Calculated properties

HfLi2K2Te4 (C222) was studied in GGA-PBEsol (remark: doubtful), where its m_e* equals 0.96 m0.